- Ta3W2C5 (space group R-3m): PBEsol calculated energy gap 0.0 eV
- Ga3AlP2As2 (space group Pmm2): HSE06@PBE calculated energy gap 1.9 eV
- Hf4ZrS10, sheet: LAK calculated energy gap 1.7 eV
- TaIrO4 (space group P21/c): vdW-DF-cx calculated energy gap 0.3 eV
- Hg2ZnS2Se (space group P3m1), -1% uniaxial strain along [1-100]: PBE calculated energy gap 0.0 eV
- SnGeS2Se2, 2D form: r2SCAN calculated energy gap 0.7 eV
- InAl2As3 (space group P3m1): GW (G0W0 from LDA) calculated energy gap 0.9 eV
- PbSrNb2O6 (space group P4/mmm), +2.4% biaxial strain in the (001) plane, other dimensions held: PBE calculated energy gap 0.0 eV
- AgZn2InTe4 (space group I-42m): PBEsol calculated energy gap 0.6 eV
- Y4MgZnS8 (space group F-43m), +1.5% uniaxial strain along [111], other dimensions held: HSE06@PBE calculated energy gap 2.2 eV
- tetragonal zirconia, +2.25% shear strain between [110] and [001]: HSE06@PBE calculated energy gap 6.1 eV [experiment: unstrained ZrO2 (tetragonal, P42/nmc): band gap = 5.8 eV]
- w-aluminum nitride: PBEsol0 calculated energy gap 6.3 eV [experiment: band gap = 6.2 eV (adamantine, 300 K)]